First-principles data

rev-vdW-DF2 run on Si6Ge3CSn2 (Cm, No. 8) finished: mean atomic volume = 21.7 Å3/atom